Task: estimate the rev-vdW-DF2 result for NbS<sub>2</sub>H (space group R3m, no. 160) (remark: without LO-TO splitting).
Answer: highest optical phonon frequency at Γ 1424 1/cm

Q: What does EAM (force field) give for ZrTiAg (space group P4/mmm, no. 123) (remark: without LO-TO splitting)?
A: The highest optical phonon frequency at Γ is 238 1/cm.